Computed values

- amorphous InGaZnO4 (cooled at 3 K/ps), Zn atom (bonded to 4 O; 1.80 Å from the defect) at an O vacancy (charge +2; the missing O was bonded to 1 In, 1 Ga and 2 Zn; nearest metals Zn at 1.8 Å, Zn at 1.8 Å, Ga at 2.7 Å, In at 3.0 Å and Zn at 3.0 Å): r²SCAN (remark: such values missed their lab check; a learned potential made the glass; includes a lasting rearrangement of the glass) quadrupole coupling C_Q of ⁶⁷Zn 15.7 MHz, field-gradient asymmetry η 0.13
- amorphous In-Ga-Zn oxide (In:Ga:Zn = 1:3:6), Zn atom (bonded to 4 O; 3.36 Å from the defect) at an O vacancy (charge +2; the missing O was bonded to 4 Zn; nearest metals Zn at 2.2 Å, Zn at 2.3 Å, Zn at 2.5 Å, Zn at 2.6 Å and Zn at 2.7 Å): HSE06 on r2SCAN geometries (remark: such values missed their lab check; a learned potential made the glass) quadrupole coupling C_Q of ⁶⁷Zn 21.3 MHz
- amorphous oxide with a metal composition of In:Ga:Zn = 2:1:3, Zn atom (bonded to 4 O and 1 H; to 4 O without the defect; 1.99 Å from the defect) at interstitial H (charge -1; as H on metal; nearest metals Ga at 1.7 Å, Zn at 2.0 Å, Zn at 2.4 Å, Zn at 2.8 Å and Zn at 3.2 Å): HSE06 on r2SCAN geometries (remark: such values missed their lab check; a learned potential made the glass; usually not the lowest form at this charge) quadrupole coupling C_Q of ⁶⁷Zn 18.8 MHz
- amorphous indium-zinc oxide (1:1 In:Zn), Zn atom (bonded to 4 O at 1.88 to 2.30 Å), defect-free, quenched sample 2: HSE06 on r2SCAN geometries (remark: such values missed their lab check; a learned potential made the glass) quadrupole coupling C_Q of ⁶⁷Zn 30.7 MHz
- amorphous oxide with a metal composition of In:Ga:Zn = 5:1:3, Zn atom (bonded to 4 O; 3.49 Å from the defect) at an O vacancy holding one H (charge -1; as H on metal; the missing O was bonded to 2 In, 1 Ga and 1 Zn; nearest metals In at 1.8 Å, In at 1.9 Å, In at 2.7 Å, In at 3.3 Å and Ga at 3.6 Å): r²SCAN (remark: such values missed their lab check; a learned potential made the glass; it may ionize in a larger cell; metals trap two of the electrons, and in HSE06 such forms are almost never as stable as charge +1) quadrupole coupling C_Q of ⁶⁷Zn 16.1 MHz, field-gradient asymmetry η 0.89
- amorphous indium-zinc oxide (1:2 In:Zn), Zn atom (bonded to 4 O at 1.92 to 2.09 Å), defect-free, quenched sample 2: r²SCAN (remark: such values missed their lab check; a learned potential made the glass) quadrupole coupling C_Q of ⁶⁷Zn 21.0 MHz, field-gradient asymmetry η 0.15
- amorphous gallium-zinc oxide (1:5 Ga:Zn), Zn atom (with a share of the trapped electrons; neighbours O at 1.99, 2.00 and 2.12 Å; nearest metal Zn at 2.46 Å; 1.77 Å from the defect) at an O vacancy holding one H (charge -1; as H on metal; the missing O was bonded to 4 Zn; nearest metals Zn at 1.4 Å, Zn at 1.6 Å, Zn at 1.8 Å, Zn at 2.2 Å and Zn at 3.6 Å): HSE06 on r2SCAN geometries (remark: such values missed their lab check; a learned potential made the glass; metals trap two of the electrons, and in HSE06 such forms are almost never as stable as charge +1) quadrupole coupling C_Q of ⁶⁷Zn 18.6 MHz, field-gradient asymmetry η 0.45
- amorphous indium-zinc oxide (1:3 In:Zn), Zn atom (bonded to 4 O; 2.48 Å from the defect) at interstitial H (charge -1; as H on metal; nearest metals Zn at 1.7 Å, Zn at 1.8 Å, Zn at 2.5 Å, Zn at 2.6 Å and Zn at 3.0 Å): r²SCAN (remark: such values missed their lab check; a learned potential made the glass; usually not the lowest form at this charge; includes a lasting rearrangement of the glass) quadrupole coupling C_Q of ⁶⁷Zn 21.1 MHz, field-gradient asymmetry η 0.75
- amorphous In-Ga-Zn oxide (In:Ga:Zn = 1:1:4), Zn atom (bonded to 4 O; 3.82 Å from the defect) at an O vacancy (charge 0; the missing O was bonded to 4 Zn; nearest metals Zn at 1.5 Å, Zn at 1.8 Å, Zn at 1.9 Å, Zn at 3.2 Å and Zn at 3.3 Å): HSE06 on r2SCAN geometries (remark: such values missed their lab check; a learned potential made the glass) quadrupole coupling C_Q of ⁶⁷Zn 23.1 MHz
- amorphous In-Ga-Zn oxide (In:Ga:Zn = 1:3:2), Zn atom (bonded to 4 O at 1.84 to 2.12 Å), defect-free, quenched sample 7: r2SCAN with semicore states (remark: such values missed their lab check; a learned potential made the glass) quadrupole coupling C_Q of ⁶⁷Zn -33.7 MHz
- amorphous oxide with a metal composition of In:Ga:Zn = 3:1:2, Zn atom (bonded to 4 O at 1.95 to 2.01 Å), defect-free, quenched sample 5: r²SCAN (remark: such values missed their lab check; a learned potential made the glass; the sign means little, as η is near 1) quadrupole coupling C_Q of ⁶⁷Zn -12.0 MHz, field-gradient asymmetry η 0.96
- amorphous In-Ga-Zn oxide (In:Ga:Zn = 5:1:6), Zn atom (bonded to 4 O; to 5 O without the defect; 2.36 Å from the defect) at an O vacancy holding one H (charge +1; as H on metal; the missing O was bonded to 1 In and 3 Zn; nearest metals Zn at 1.8 Å, In at 2.1 Å, Zn at 2.4 Å, Zn at 2.4 Å and In at 3.6 Å): LAK on r2SCAN geometries (remark: such values missed their lab check; a learned potential made the glass) quadrupole coupling C_Q of ⁶⁷Zn 27.2 MHz
- amorphous oxide with a metal composition of In:Ga:Zn = 4:2:3, Zn atom (bonded to 5 O; to 4 O without the defect; 3.08 Å from the defect) at interstitial H (charge -1; as a hydroxyl; nearest metals In at 2.6 Å, In at 2.7 Å, In at 2.8 Å, In at 2.8 Å and Zn at 3.1 Å): r²SCAN (remark: such values missed their lab check; a learned potential made the glass; it may ionize in a larger cell; metals trap two of the electrons, and in HSE06 such forms are almost never as stable as charge +1; includes a lasting rearrangement of the glass; the sign means little, as η is near 1) quadrupole coupling C_Q of ⁶⁷Zn -14.2 MHz, field-gradient asymmetry η 0.96
- amorphous oxide with a metal composition of In:Ga:Zn = 1:1:2, Zn atom (bonded to 4 O; to 5 O without the defect; 2.41 Å from the defect) at an O vacancy holding two H (charge +2; as one H on metal and a hydroxyl; the missing O was bonded to 1 In and 3 Zn; nearest metals Zn at 2.0 Å, Zn at 2.0 Å, In at 2.1 Å, Zn at 2.4 Å and Zn at 3.6 Å): r²SCAN (remark: such values missed their lab check; a learned potential made the glass) quadrupole coupling C_Q of ⁶⁷Zn 27.4 MHz, field-gradient asymmetry η 0.11
- amorphous In-Ga-Zn oxide (In:Ga:Zn = 3:1:1), Zn atom (bonded to 4 O at 1.95 to 2.02 Å), defect-free, quenched sample 1: HSE06 on r2SCAN geometries (remark: such values missed their lab check; a learned potential made the glass) quadrupole coupling C_Q of ⁶⁷Zn -15.1 MHz
- amorphous oxide with a metal composition of In:Ga:Zn = 2:1:1, Zn atom (bonded to 4 O at 1.86 to 2.11 Å), defect-free, quenched sample 3: r²SCAN (remark: such values missed their lab check; a learned potential made the glass; the sign means little, as η is near 1) quadrupole coupling C_Q of ⁶⁷Zn -26.0 MHz, field-gradient asymmetry η 0.90
- amorphous gallium-zinc oxide (1:1 Ga:Zn), Zn atom (bonded to 4 O at 1.88 to 2.10 Å), defect-free, quenched sample 1: LAK on r2SCAN geometries (remark: such values missed their lab check; a learned potential made the glass) quadrupole coupling C_Q of ⁶⁷Zn -24.1 MHz
- amorphous Ga-Zn oxide (Ga:Zn = 1:2), Zn atom (bonded to 4 O; 3.14 Å from the defect) at an O vacancy holding one H (charge +1; as H on metal; the missing O was bonded to 1 Ga and 3 Zn; nearest metals Ga at 1.8 Å, Zn at 1.9 Å, Zn at 2.4 Å, Zn at 3.0 Å and Zn at 3.2 Å): HSE06 on r2SCAN geometries (remark: such values missed their lab check; a learned potential made the glass) quadrupole coupling C_Q of ⁶⁷Zn -25.9 MHz
- amorphous In-Ga-Zn oxide (In:Ga:Zn = 2:1:2), Zn atom (neighbours O at 1.91, 2.04 and 2.04 Å; H at 1.71 Å; nearest metal Zn at 2.78 Å; 1.71 Å from the defect) at an O vacancy holding two H (charge +2; as one H on metal and a hydroxyl; the missing O was bonded to 1 In, 1 Ga and 2 Zn; nearest metals Zn at 1.8 Å, Zn at 2.0 Å, Ga at 2.2 Å, In at 2.9 Å and Zn at 3.3 Å): HSE06 on r2SCAN geometries (remark: such values missed their lab check; a learned potential made the glass) quadrupole coupling C_Q of ⁶⁷Zn 21.7 MHz, field-gradient asymmetry η 0.71